First-principles data

Formula  Symmetry  Case  Functional  Remark  Result
ScPdGa  P-6m2  V_Sc^0 defect, 36-atom simulation cell  r2SCAN  -  average outward breathing displacement of the defect's nearest neighbours -0.041 Å; max. displacement of host atoms 0.364 Å
(11-20)-oriented Eu2PBr surface  R-3m  8.4 Å thick layer  r2SCAN  -  calculated E_gap 0.00 eV
SrV2O6  C2/m  (010) surface, 5.4 Å film  HSE06  -  conduction band minimum below the vacuum level 3.82 eV
1T-ZrTe2  -  Ga_Zr defect, with 25% gallium  rev-vdW-DF2  -  near-Fermi-level density of states (DOS, window half-width ≈ 0.4 eV) 0.451 states/eV per atom
Cr2B  I4/mcm  Cl substituting for B, 12.5% Cl  HSE06  -  near-Fermi-level density of states (DOS, window half-width ≈ 0.4 eV) 0.498 states/eV per atom
K2Na3AuO4  C2/m  K_i^0 defect, 30-atom simulation cell  HSE06  -  calculated widest band gap in the vicinity of the Fermi level 1.683 eV; calculated HOMO-LUMO gap 1.329 eV; net μ_spin per cell 1 μB; largest local spin magnetic moment μ_spin 0.440 μB
A15 Nb3Si  -  Re_Nb defect, 1 in every 24 substituted  WC  doubtful: it includes the strain energy of another functional's geometry  substitution energy E_sub -0.29 eV
CuBC4N4  P-43m  In_Cu defect, 1 in every 4 substituted  SevenNet-0 (machine-learned potential)  -  substitution energy E_sub -1.14 eV
PbB2Se4  I422  (100) surface, 11.1 Å film  HSE06  -  mean nearest-neighbour (NN) spacing 2.207 Å; slab thickness between the outermost nuclei 9.713 Å; shortest interatomic distance 2.048 Å
GeSi13  R3  Si_i^0 defect, Si-rich limit, 28-atom supercell  PBEsol  -  energy of formation 3.20 eV
(10-10)-oriented Ba2CuZn surface  P6_3/mmc  11.6 Å thick layer  HISS  doubtful: the k-mesh, or the interpolation on it, may be too coarse  near-Fermi-level density of states (DOS, window half-width ≈ 0.2 eV) 0.749 states/eV per atom
Ga4N3As  Cm  (010) surface, 8.4 Å film  PBEsol  -  surface energy γ 0.60 J m⁻²
TaWMo3N5  P3m1  -  r2SCAN  -  unit-cell edge length a 2.880 Å; unit cell dimension c 14.28 Å
(100)-oriented Al2BP2As surface  I-4m2  9.1 Å thick layer  HSEsol  -  conduction band minimum below the vacuum level 4.87 eV
Ga2AlSb3  Pmm2  Sn_Ga defect (site 2 of 3), 1 in every 8 substituted  MACE-MPA-0+D3(BJ) (machine-learned potential)  -  substitution energy E_sub 0.44 eV
CsKS  P4/nmm  neutral K vacancy, 24-atom cell, from the pure elements  HSE06  doubtful: it includes the strain energy of another functional's geometry  energy of formation 2.87 eV
(100)-oriented CaAg3In surface  I4mm  10.3 Å thick layer  r2SCAN  -  electron work function 3.61 eV
(010)-oriented Pb4SnSSe4 surface  C2/m  6.4 Å thick layer  revTPSS  doubtful: it includes the strain energy of another functional's geometry  surface energy γ 0.53 J m⁻²
(001)-oriented NpSe surface  Fm-3m  11.4 Å thick layer  LDA+SOC  -  net spin moment 1.67 μ_B/atom
YRu2Zn2C  P4/mmm  -  PBEsol  -  formation energy from the elements -0.29 eV per atom
CaTlTeI  R3m  V_Ca^0 defect, 28-atom simulation cell  r²SCAN+rVV10  doubtful: the moment doesn't fit the electron count, so bands are partly filled on this k-mesh  net μ_spin per cell 1.75 μB; largest local spin magnetic moment μ_spin 0.258 μB
Ir8In  I4/mmm  Ni substituting for Ir (next to 2 In and 10 Ir), 1 in 24  PBEsol  -  near-Fermi-level density of states (DOS, window half-width ≈ 0.4 eV) 1.143 states/eV per atom
(10-10)-oriented Nb2FeGa3 surface  P6_3/mmc  8.7 Å thick layer  PBEsol  doubtful  largest local spin magnetic moment μ_spin 0.000 μB; degree of spin polarisation around EF -9.77 %
Ti2PSb  P6_3/mmc  Sn_Sb defect, 1 in every 8 substituted  PET-OMat-S (machine-learned potential)  -  substitution energy E_sub 0.54 eV